First-principles data

Within DD-r2SCANH, rhombohedral ordered Na0.5Li0.5ScO2 in R-3m is found to have an excess of the least direct gap over the band gap by DD-r2SCANH of 0.76 eV.

Within DFT (PBE), Sr2Ta3N6 in C2/m is found to have a density of 8.62 g/cm³, an energy above competing phases of 38 meV/atom, a cohesive energy of 6.46 eV/atom and a states at Fermi level of 0.23 per eV per atom.

hexagonal K3Sb (potassium antimonide) in P6_3/mmc was studied in HSE06 hybrid DFT, where its calculated band gap equals 0.98 eV. Experiment gives it a band gap of 1.1 eV (α).

Within r2SCAN meta-GGA, hexagonal CoThP in P6_3/mmc is found to have a calculated band gap of 0.00 eV.

orthorhombic AlAuBa2(001) in Amm2 was studied in r2SCAN meta-GGA, where its surface energy equals 0.36 J/m2.

tetragonal GaZrSb(001) in I4/mmm was studied in r2SCAN meta-GGA, where its work function equals 4.15 eV.

Within r2SCAN+rVV10, stibnite-type BiSbSe3 is found to have a volume of 28.0 Å³/atom.

monoclinic BaSbS3 in P2_1/c was studied in r2SCAN+rVV10, where its calculated least direct gap equals 2.03 eV.

The (001) facet of monoclinic LiBiO3 (lithium bismuthate) in C2/m was studied in r2SCAN+rVV10, where its semilocal ionisation energy equals 7.20 eV and its semilocal electron affinity equals 5.69 eV.

the AlN/GaN heterostructure at +0% strain (NbN gate, 13 ML barrier, In in layer 2 of the channel) was studied in PBE (remark: planes in order from the GaN), where its sheet density equals 35.0 10¹²/cm², its mean barrier height equals 1.60 eV, its least buckling of a nitride plane equals 0.57 Å, its depth of the electron gas equals 3.71 Å and its subband splitting equals 0.861 eV.

tetragonal AlIr2B2(101) in I4/mmm was studied in DFT (PBE), where its surface energy equals 1.67 J/m2.

delafossite AgLuO2(01-12) was studied in band alignment in G0W0 (on r2SCAN's bands), where its ionisation energy by G0W0 equals 6.51 eV and its electron affinity by G0W0 at the most stable face equals 2.56 eV.

Within r2SCAN meta-GGA, LiMg2MnH6 in Fm-3m is found to have a net moment of 0.00 μB/atom.

Within DFT (PBE), tetragonal CrV(100) in P4/nmm (spin polarization neglected) is found to have a surface energy of 3.23 J/m2.

orthorhombic AlCa3P3 in Pnma was studied in HSE06 hybrid DFT, where its calculated band gap equals 1.56 eV.

Within r2SCAN+rVV10, half-Heusler yttrium palladium bismuthide is found to have an energy of formation of -1.05 eV/atom.